formula & space group & system & method & typical distance from W to the nearest W [Å] & typical distance from W to the nearest Si [Å] & typical distance from Si to the nearest Si [Å] \\
\hline
Si$_{2}$W & I4/mmm, No. 139 & randomly placed Si vacancies, defect-to-lattice-site ratio 5.8:100, corresponding to 9% of the silicon positions & GGA-PBEsol & 3.13 & 2.56 & 2.57 \\